monoclinic Co7Ni3 in C2/m, monoclinic | r²SCAN | cell volume per atom 11 A^3/atom
tetragonal NiPb3Sr in I4mm, tetragonal | GGA-PBEsol | cell volume per atom 27 A^3/atom
BaSbH in P1, +3% biaxial strain in the (010) plane | GGA-PBEsol | cell volume per atom 29 A^3/atom
orthorhombic Au2Se3Si in Cmc2_1, orthorhombic | GGA-PBEsol | cell volume per atom 25 A^3/atom